Simulation summary

rhombohedral BNbSe (R-3m), under uniaxial strain of +1.5% in the [1-100] direction, other dimensions fixed
functional: rVV10
lowest optical phonon at the zone centre (negative if imaginary): 96.00 cm⁻¹

Pb5SnS5Se (P3m1), +1.2% biaxial strain in the (0001) plane
functional: r2SCAN meta-GGA
lowest optical phonon at the zone centre (negative if imaginary): -46.90 cm⁻¹

orthorhombic scandium digermanide (ScGe2) (Cmcm), (001) biaxial strain, ε = +2%
functional: DFT (PBEsol)
lowest optical phonon at the zone centre (negative if imaginary): 80.62 cm⁻¹

BeZn3Te4 (R3m), +4.5% shear strain between [1-100] and [0001]
functional: DFT (PBEsol)
lowest optical phonon at the zone centre (negative if imaginary): 34.46 cm⁻¹
mean electronic relative permittivity: 8.636
long-wavelength refractive index (mean over directions): 2.939

orthorhombic CaCoCuLa (Amm2)
functional: DFT (PBEsol)
lowest optical phonon at the zone centre (negative if imaginary): 72.01 cm⁻¹

Mg3Zn4Se7 (R3m)
functional: DFT (PBEsol)
lowest optical phonon at the zone centre (negative if imaginary): 25.99 cm⁻¹
mean lattice thermal conductivity at 300 K: 10.15 W/(m K)
lattice thermal conductivity across the c axis at 300 K: 10.77 W/(m K)
lattice thermal conductivity along the c axis at 300 K: 8.912 W/(m K)
mean lattice thermal conductivity at 300 K with a single isotope of each element: 10.62 W/(m K)

rhombohedral AgAuCl6 (R-3)
functional: N12
lowest optical phonon at the zone centre (negative if imaginary): 63.72 cm⁻¹

hexagonal AgCu (P-6m2)
functional: r2SCAN meta-GGA
lowest optical phonon at the zone centre (negative if imaginary): 89.78 cm⁻¹
resistivity from phonons at 300 K (in the basal plane): 3.941 μΩ cm
resistivity from phonons at 300 K (along c): 3.948 μΩ cm
electron-phonon coupling constant λ: 0.268
electrons' mean free path at 300 K: 20.91 nm

Li2CdF6 (Fm-3m)
functional: r2SCAN meta-GGA
lowest optical phonon at the zone centre (negative if imaginary): -223.7 cm⁻¹

hexagonal AgBiSr (P63mc)
functional: WC
lowest optical phonon at the zone centre (negative if imaginary): 58.50 cm⁻¹

zincite (zinc oxide), (10-10) biaxial strain, ε = -3%
functional: Tersoff (force field)
lowest optical phonon at the zone centre (negative if imaginary): 159.9 cm⁻¹

cubic AgPt4Sr (F-43m)
functional: DFT (PBEsol)
lowest optical phonon at the zone centre (negative if imaginary): 61.62 cm⁻¹
electron-phonon coupling constant λ: 0.378
electrons' mean free path at 300 K: 6.175 nm